{"compound": "Cu₂BaS₂", "space_group": "C2/m", "system": "point defect Hᵢ", "method": "the study of a defect in HSE06 (on r2SCAN's structures)", "depth of the defect donor level from the conduction band edge (HSE06 hybrid functional) [eV]": 1.12, "defect acceptor charge transition level (CTL) relative to EV from the HSE06 hybrid functional [eV]": 0.56, "HSE06-calculated depth ΔE of the deepest defect level from the closer of Ec and Ev [eV]": 0.56}